At the r²SCAN+SOC level, Re_Ti in A15 Ti3Ir [No. 223] (substitution level 1/24) shows a substitution energy of -0.5 eV.
At the r²SCAN+rVV10 level, Al_Mn in MnSe [No. 119] (substitution level 1/16) (remark: doubtful: the moment doesn't fit the electron count, so bands are partly filled on this k-mesh) shows a net spin moment of the cell of 4.412 μB and a largest spin moment on one atom of 4.347 μB.
At the vdW-DF-C09 level, the Ca4PtAu (101) surface [No. 123] (16.2-Å-thick slab) shows a density of states within about 0.2 eV of the Fermi level of 0.388 states/eV per atom.
At the PBEsol+DMFT level, Sn_Co in Mg2CrCo3S8 [No. 166] (substitution level 1/6) (remark: not the ground state) shows a largest lasting moment of a d shell in the paramagnet of 3.076 μB and a largest instantaneous moment of a d shell of 3.288 μB.